Calculated properties

We ran r2SCAN+rVV10 on ordered CrBr3.5Cl0.5 in Cm and found that its computed Eg is 0.6 eV.
When Ga2AlN3 in Cm (Cm order with 50% unlike pairs) is calculated with r2SCAN, the energy relative to the Cm ordering with 44% unlike pairs is -2.429 meV/atom.
We ran r2SCAN on Al2CrTa3C2 in P3m1 (+2% isotropic strain within the (0001) plane) and found that its strain along the (0001) plane normal is -1.574 %.
We ran HSE06 on Cs2GeClBr3 in Immm and found that its computed lowest direct band-gap energy E_dir is 1.953 eV and its directionally averaged hole effective mass (harmonic mean) is 0.220 m_0.
When CB4Cl6O in R3m (under 0.5 GPa) is calculated with HSE06+D3 (remark: without LO-TO splitting), the ω_max(Γ) is 2255 1/cm.
When Fe2Sr3O5 in Cmmm is calculated with optPBE-vdW, the total magnetic moment per atom is 0.6 μB/atom.
When VNi7Ge2 in I4/mmm (at 2 GPa) is calculated with optB88-vdW, the electronic density of states near the Fermi level (within about 0.2 eV) is 0.464 states/eV per atom.
We ran HSE06 on SrS3 in Aea2 (+1.2% biaxial strain in the (001) plane) and found that its unit-cell parameter a is 7.070 Å, its b is 8.174 Å, its c lattice constant is 7.124 Å, its ρ_calc is 2.966 g/cm3, its average nearest-neighbour interatomic distance is 2.300 Å and its minimum distance from Sr to its nearest neighbors is 3.028 Å.
We ran PBEsol on PbGe4S3Te2 in I4mm and found that its volume per atom is 24 Å3/atom.
We ran r2SCAN on Zn4CdMg2O7 in R3m and found that its volume per atom is 12 Å3/atom.
When Mg3BN3 in P4/mmm is calculated with LDA, the computed Eg is 0.3 eV.
When Al2Ba2O5 in P4/mmm (under 20 GPa) is calculated with PBE0, the computed lowest direct band-gap energy E_dir is 3.329 eV.